At the r2SCAN+DMFT at 600 K with no U on the anions and a fixed double counting, paramagnetic level, tetragonal NiCuCa2N2 [P42/mnm] (double counting: fixed, bands: r2scan, kelvin: 600) shows an Eg (DMFT, paramagnetic) of 0.0 eV, a largest screened local moment along one axis from paramagnetic DMFT of 0.38 μB and a largest single-axis instantaneous local moment from dynamical mean-field theory of 1.02 μB.
According to PBEsol+DMFT at 600 K with a fixed double counting, paramagnetic, FePdGa3 [P3m1] (double counting: fixed, bands: pbesol, kelvin: 600) has an Eg (DMFT, paramagnetic) of 0.0 eV, a DMFT mass enhancement of 2.45, a Sommerfeld parameter γ per f.u. in dynamical mean-field theory (DMFT) of 31.1 mJ/(mol K²), a largest screened local moment along one axis from paramagnetic DMFT of 1.24 μB and a largest single-axis instantaneous local moment from dynamical mean-field theory of 2.04 μB.